Computed values

r2SCAN meta-GGA gives the C_O-S_O associate in monoclinic hafnium oxide (space group No. 14) (net charge +1, oxygen site of coordination number 3, defect symmetry C1) a carbon–sulfur bond distance in the defect center of 1.726 Å and a total spin moment m_spin of 1 μB.
HSE06 at r2SCAN's lattice gives C on O's site next to S on O's site in alpha-quartz SiO2 (space group P3221) (charge 0, C1 symmetry) a carbon–sulfur bond distance in the defect center of 1.772 Å.